Computed values

Ge3Si (P21/m), -2% biaxial strain in the (001) plane | DFT (r2SCAN) | frequency of the lowest Γ-point optical mode (negative values denote imaginary frequencies): 42.94 cm^-1
SrPtO3 (Cmcm) | hybrid DFT (HSE06) | cell volume per atom: 12.4 A^3/atom